Calculated properties

rev-vdW-DF2 predicts that Ru(Me-amd)2(CO)2 adsorbed on Ru(0001) precovered with 10.1 H per nm² (1.59 nm² cell, Me-amd: N,N'-dimethylacetamidinate) (remark: the search may have missed a lower arrangement of the layer) has a longest intra-adsorbate C-O bond length of 1.20 Å.